Simulation summary

When Mg3Cd2Be3S8 (Cmm2) is calculated with DFT-r2SCAN, the density is 3.037 g/cm³, the mean distance to the nearest neighbour is 2.289 Å, the lattice constant a is 7.585 Å, the lattice constant b is 7.616 Å, the lattice constant c is 11.00 Å and the mean distance from Be to its 4 nearest neighbours is 2.181 Å.
When hafnium(IV) silicate (C2) is calculated with DFT-PBE, the density is 3.798 g/cm³, the mean distance to the nearest neighbour is 1.757 Å, the lattice constant a is 9.374 Å, the lattice constant b is 5.190 Å, the lattice constant c is 9.744 Å and the β of the conventional cell is 93.48 °. In experiments on HfSiO4 (zircon type (hafnon), I41/amd), the density is 6.97 g/cm³ (synthetic).
When pyrite-type iridium(IV) selenide is calculated with DFT-PBEsol, the density is 10.72 g/cm³, the mean distance to the nearest neighbour is 2.483 Å, the lattice constant a is 6.008 Å and the mean distance from Ir to its 6 nearest neighbours is 2.483 Å.
When SiGe3 (P-4m2) is calculated with DFT-r2SCAN, the density is 4.607 g/cm³, the mean distance to the nearest neighbour is 2.424 Å, the mean distance from Si to its 4 nearest neighbours is 2.415 Å and the mean distance from Ge to its 4 nearest neighbours is 2.439 Å.
We ran DFT-PBE on GeC7 (P-43m) and found that its density is 4.491 g/cm³, its mean distance to the nearest neighbour is 1.656 Å, its lattice constant a is 3.870 Å, its mean distance from C to its 4 nearest neighbours is 1.659 Å and its mean distance from Ge to its 4 nearest neighbours is 1.825 Å.
We ran DFT-PBEsol on Sn<sub>3</sub>GeS<sub>5</sub>Se<sub>3</sub> (P1) and found that its density is 4.888 g/cm³, its mean distance to the nearest neighbour is 2.526 Å, its lattice constant a is 7.229 Å, its lattice constant b is 7.282 Å, its lattice constant c is 7.350 Å and its mean distance from Sn to its 6 nearest neighbours is 2.615 Å.
When Na<sub>2</sub>K<sub>2</sub>H<sub>4</sub>SeS<sub>3</sub> (Cm) is calculated with DFT-r2SCAN, the density is 1.994 g/cm³, the mean distance to the nearest neighbour is 1.865 Å, the lattice constant a is 8.387 Å, the lattice constant b is 9.538 Å, the lattice constant c is 6.961 Å and the β of the conventional cell is 114.9 °.
When sulvanite Cu3VS4 (P-43m) is calculated with DFT-PBEsol, the density is 4.077 g/cm³, the mean distance to the nearest neighbour is 2.228 Å, the lattice constant a is 5.321 Å and the mean distance from S to its 4 nearest neighbours is 2.254 Å. Measurements on it find a density of 3.92 g/cm³ (sulvanite, calculated from unit cell, X-ray) and a = 5.38 Å (H2_4, diffraction).